Calculated properties

finite-field PBEsol predicts that those unreacted Si-H bonds that were held in place (6 per cell) around the step SiCl4(g) → SiCl3* + Cl* (at two bonded surface atoms (bare Si and bare Si)) on otherwise H-terminated Si(110) (cell area 1.3 nm²) (remark: not checked against measurements; each bond is taken as a local mode) has a total stretching-mode intensity I_IR before the reaction step (surface-normal field) of 44 km/mol.